Calculated properties

Ta<sub>2</sub>NbMoC<sub>2</sub> in P3m1; DFT-r2SCAN; D<sub>calc</sub> 11.74 g/cc; avg. NN distance r<sub>NN</sub> 2.167 angstrom; lattice parameter a 3.108 angstrom; unit-cell parameter c 9.720 angstrom; average of the 3 shortest interatomic distances from the Nb site 2.184 angstrom
Hg<sub>2</sub>AsF in R3m; DFT-PBEsol; D<sub>calc</sub> 8.450 g/cc; avg. NN distance r<sub>NN</sub> 2.495 angstrom; lattice parameter a 4.399 angstrom; unit-cell parameter c 17.42 angstrom; average of the 4 shortest interatomic distances from the F site 2.561 angstrom
SnPbSSe in R3m; DFT-PBE; D<sub>calc</sub> 6.599 g/cc; avg. NN distance r<sub>NN</sub> 2.983 angstrom; lattice parameter a 4.267 angstrom; unit-cell parameter c 20.91 angstrom; average of the 6 shortest interatomic distances from the Sn site 2.986 angstrom
spinel Lu<sub>2</sub>CdS<sub>4</sub>, biaxially strained by +1.6% in the (001) plane; DFT-r2SCAN; D<sub>calc</sub> 5.716 g/cc; avg. NN distance r<sub>NN</sub> 2.600 angstrom; minimum distance from Lu to its nearest neighbors 2.677 angstrom; maximum distance from Lu to its first-shell neighbors 2.697 angstrom; ε<sub>zz</sub> (z normal to the (001) plane) -2.135 % [measured: unstrained Lu2CdS4 (spinel, Fd-3m): density 5.85 g/cm³]